First-principles data

| formula | symmetry | theory | energy above the ground-state hull [meV/atom] | E_coh [eV atom⁻¹] | theoretical density [g/cm³] |
|---|---|---|---|---|---|
| orthorhombic Ba₂OSe | Cmc2₁ | r2SCAN+rVV10 | 142 | 4.97 | 4.83 |
| C14H14CdN2O5S2 | C2/c | r2SCAN+rVV10 | 204 | 4.85 | 1.96 |